Simulation summary

LiFe<sub>5</sub>As<sub>4</sub> in No. 12; r2SCAN meta-GGA; volume: 14 Å³ per atom
RbSc4Zr3N8 in P2/m; r2SCAN meta-GGA; shear modulus: 116 GPa; Young's modulus: 287 GPa